compound & symmetry & case & theory & remark & result \\
\hline
CuAu-ordered Ga$_{0.5}$Al$_{0.5}$As & P-4m2 & substitutional tantalum on the aluminum site (Ta$_{\mathrm{Al}}$), ordered alloy & HSE06 & spin-orbit coupling matters here, and is left out; less sure for a partly filled d or f shell & transition level above valence band (+1/0) 0.83 eV; transition level below conduction band (+1/0) 1.02 eV \\
interstitial Ti inside the layer in free-standing monolayer 2H-WS2 & - & - & dielectric-dependent range-separated hybrid r²SCAN & the same atoms are lower as another defect; such values missed their lab check & transition level above valence band (+1/0) 0.67 eV; transition level below conduction band (+1/0) 2.25 eV; transition level relative to the vacuum level (+1/0) -5.76 eV; transition level above valence band (0/-1) 2.03 eV; transition level below conduction band (0/-1) 0.90 eV; transition level relative to the vacuum level (0/-1) -4.40 eV \\
N on S's site beside N on S's site in the same plane in free-standing monolayer 2H-MoS2 & - & - & dielectric-dependent range-separated hybrid r²SCAN & such values missed their lab check & transition level above valence band (+1/0) 0.23 eV; transition level below conduction band (+1/0) 2.52 eV; transition level relative to the vacuum level (+1/0) -6.43 eV; transition level above valence band (0/-1) 1.46 eV; transition level below conduction band (0/-1) 1.29 eV; transition level relative to the vacuum level (0/-1) -5.20 eV \\
4H-silicon carbide & - & substitutional iron on the silicon site (Fe$_{\mathrm{Si}}$), at the 2b Wyckoff position with 4 C nearest neighbours, average distance 1.89 Å & HSE06 & less sure for a partly filled d or f shell; a charge may not be stable; the host's gap may be too narrow; this method missed its lab check & transition level above valence band (-1/-2) 2.87 eV; transition level below conduction band (-1/-2) 0.27 eV \\
O_i in a-InGaZnO$_4$ (quench rate 270 K/ps) & - & at a site where it rests at charge 0 as a peroxide ion, with O bonded to Ga at 1.84 Å, Zn at 2.01 Å, and O bonded to In at 2.13 Å & r2SCAN & a learned potential made the glass; not checked against measurements, and a related check on crystals missed; one site in one model & transition level above valence band (0/-2) 0.41 eV \\
LiNbO3-type lithium tantalate & - & interstitial molybdenum atom (Mo$_{\mathrm{i}}$) & DD-RSH-CAM & a lower state may be missing; less sure for a partly filled d or f shell; the guest may have taken a host atom's site; this method missed its lab check & transition level above valence band (+5/+4) 3.21 eV; transition level below conduction band (+5/+4) 3.41 eV; transition level above valence band (+4/+3) 3.61 eV; transition level below conduction band (+4/+3) 3.01 eV; transition level above valence band (+3/+2) 5.16 eV; transition level below conduction band (+3/+2) 1.46 eV \\
F_ad on free-standing ML phosphorene & - & - & r²SCAN+rVV10 with spin–orbit coupling & such values missed their lab check & transition level above valence band (+1/0) 0.18 eV; transition level below conduction band (+1/0) 0.85 eV; transition level relative to the vacuum level (+1/0) -5.01 eV; transition level above valence band (0/-1) 0.95 eV; transition level below conduction band (0/-1) 0.08 eV; transition level relative to the vacuum level (0/-1) -4.25 eV \\
m-hafnium oxide & - & substitutional iron on the hafnium site (Fe$_{\mathrm{Hf}}$), net magnetization 4 μB (q = 0), 5 μB (q = -1) & HSE06 & the spin is unsure & transition level above valence band (0/-1) 0.72 eV; transition level below conduction band (0/-1) 4.99 eV \\
substitutional Bi on the Se site in freestanding 2H-MoSe$_2$ monolayer & - & - & r²SCAN+rVV10 & such values missed their lab check & transition level above valence band (+1/0) -0.12 eV; transition level below conduction band (+1/0) 1.69 eV; transition level relative to the vacuum level (+1/0) -5.70 eV; transition level above valence band (0/-1) 0.68 eV; transition level below conduction band (0/-1) 0.89 eV; transition level relative to the vacuum level (0/-1) -4.90 eV \\
cubic indium oxide & - & interstitial copper atom (Cu$_{\mathrm{i}}$) & r²SCAN with HSE06 band edges & a lower state may be missing; less sure for a partly filled d or f shell; an unsure finite-size correction; the carriers may be the host's own; a charge may not be stable; the host's gap may be too narrow & transition level above valence band (+3/+2) 0.30 eV; transition level below conduction band (+3/+2) 2.30 eV \\
S-site As in free-standing 1T-SnS$_2$ single layer & - & - & r²SCAN+rVV10 with spin–orbit coupling & one charge is never the lowest in HSE06 (negative U); such values missed their lab check & transition level above valence band (+1/0) 0.86 eV; transition level below conduction band (+1/0) 1.09 eV; transition level relative to the vacuum level (+1/0) -6.25 eV; transition level above valence band (0/-1) 1.00 eV; transition level below conduction band (0/-1) 0.96 eV; transition level relative to the vacuum level (0/-1) -6.11 eV \\
β-gallium oxide & C2/m & vacancy on the oxygen sublattice (V$_{\mathrm{O}}$), O sublattice position coordinated by 3 Ga atoms, mean separation 1.91 Å, total spin magnetization 1 μB (charge state +1), 0 μB (charge state 0), metastable state of the 0 defect & DD-r²SCAN & one charge is never the lowest (negative U) & transition level above valence band (+1/0) 3.64 eV; transition level below conduction band (+1/0) 1.90 eV \\
zinc blende indium arsenide & - & interstitial sodium atom (Na$_{\mathrm{i}}$) & HSE06 + a hydrogenic model with r²SCAN's band mass & a lower state may be missing; spin-orbit coupling matters here, and is left out; this method missed its lab check & transition level above valence band (+1/0) 0.43 eV; transition level below conduction band (+1/0) 0.00 eV \\
monoclinic zirconia & P2$_1$/c & substitutional aluminum on the zirconium site (Al$_{\mathrm{Zr}}$), net magnetization 2 μB (q = +1), 1 μB (q = 0) & HISS & the same atoms are lower as another defect; the host itself traps this carrier about as well; this method missed its lab check & transition level above valence band (+1/0) 1.05 eV; transition level below conduction band (+1/0) 5.08 eV \\
anatase TiO2 & I41/amd & Cr on Ti's site, in its lowest form at each charge & DD-r²SCAN & not checked against measurements & transition level above valence band (+1/0) 1.28 eV; pressure coefficient of the transition level's height above the valence band (+1/0) -6 meV/GPa; pressure coefficient of the transition level's depth below the conduction band (+1/0) 4 meV/GPa \\
an adatom of S on free-standing monolayer 2H-WSe2 & - & - & r²SCAN+rVV10 with spin–orbit coupling & the same atoms are lower as another defect; such values missed their lab check & transition level above valence band (0/-1) 1.77 eV; transition level below conduction band (0/-1) -0.36 eV; transition level relative to the vacuum level (0/-1) -3.32 eV \\
α-silicon nitride & P31c & substitutional iron on the silicon site (Fe$_{\mathrm{Si}}$), Wyckoff 6c, CN = 4 (N), d$_{avg}$ = 1.74 Å & r²SCAN with HSE06 band edges & less sure for a partly filled d or f shell; the host's gap may be too narrow; this method missed its lab check & transition level above valence band (+1/0) 0.73 eV; transition level below conduction band (+1/0) 5.40 eV; transition level above valence band (0/-1) 1.68 eV; transition level below conduction band (0/-1) 4.45 eV; transition level above valence band (-1/-2) 4.33 eV; transition level below conduction band (-1/-2) 1.80 eV \\
B on N's site beside a vacancy of N in free-standing monolayer h-BN & - & - & HSE06 & such values missed their lab check & transition level above valence band (+1/0) 1.22 eV; transition level relative to the vacuum level (+1/0) -5.35 eV; transition level above valence band (0/-1) 4.02 eV; transition level relative to the vacuum level (0/-1) -2.55 eV \\
alpha-quartz SiO2 & P3221 & interstitial Au, net spin 1 μB at charge +2 and 0 μB at charge +1 & HSE06 & - & transition level above valence band (+2/+1) 0.68 eV; transition level below conduction band (+2/+1) 7.14 eV \\
cubic scandium oxide & Ia-3 & substitutional boron on the scandium site (B$_{\mathrm{Sc}}$), 24d Wyckoff site with 6 oxygen neighbors, average site–O distance 2.12 Å & HSE06 & the carriers may be the host's own; a charge may not be stable; the host's gap may be too narrow & transition level above valence band (+4/+2) 0.77 eV; transition level below conduction band (+4/+2) 4.94 eV; transition level above valence band (+2/0) 1.17 eV; transition level below conduction band (+2/0) 4.54 eV \\
wurtzite aluminum nitride & - & interstitial iron atom (Fe$_{\mathrm{i}}$) & r²SCAN with HSE06 band edges & a lower state may be missing; less sure for a partly filled d or f shell; a charge may not be stable; the host's gap may be too narrow & transition level above valence band (0/-1) 5.49 eV; transition level below conduction band (0/-1) 0.11 eV \\
cubic BAs & F-43m & interstitial H, in its lowest form at each charge & DD-r²SCAN & not checked against measurements & transition level above valence band (0/-1) 1.02 eV; pressure coefficient of the transition level's height above the valence band (0/-1) -13 meV/GPa; pressure coefficient of the transition level's depth below the conduction band (0/-1) 6 meV/GPa \\
freestanding buckled arsenene monolayer with one adsorbed F atom & - & - & dielectric-dependent range-separated hybrid r²SCAN & such values missed their lab check & transition level above valence band (0/-1) 1.75 eV; transition level below conduction band (0/-1) 1.33 eV; transition level relative to the vacuum level (0/-1) -4.54 eV \\
MgO & Fm-3m & C on Mg's site & DD-RSH-CAM & the host's gap may be too wide & transition level above valence band (+2/+1) 4.67 eV; transition level below conduction band (+2/+1) 3.86 eV; transition level above valence band (+1/0) 5.69 eV; transition level below conduction band (+1/0) 2.83 eV; transition level above valence band (0/-2) 6.00 eV; transition level below conduction band (0/-2) 2.53 eV \\